Computed values

With r2SCAN+rVV10, we obtain for ordered Ba0.5Sr0.5Tl2Te2 in P2/m a mass per unit volume of 6.954 g/cm³, a mean NN distance of 3.259 Å, a unit-cell parameter a of 8.298 Å, a length of lattice vector b of 4.788 Å, a unit cell dimension c of 9.735 Å and a conventional-cell β of 106.5 degrees.